{"compound": "Tb3Ag3Ga8", "space_group": "Immm", "method": "DFT (r2SCAN)", "shear modulus of elasticity [GPa]": 51, "modulus of elasticity in tension [GPa]": 129}
{"compound": "CuGa3As2Te2", "space_group": "C2", "system": "temperature: 600, bands: hse06, carriers: electrons, doping: 19", "method": "perturbation theory (r2SCAN)", "high-frequency dielectric constant ε∞ used in the AMSET calculation": 12.9}
{"compound": "AgIn2AsS2", "space_group": "Cm", "method": "an optimally tuned hybrid (PBE-based, with a spin-orbit correction)", "offset of the lowest direct gap above the band gap, calculated with the optimally tuned hybrid [eV]": 0.00}
{"compound": "Ba3ZnGa", "space_group": "Cmcm", "method": "linear response in PBEsol", "EPC constant λ": 0.37}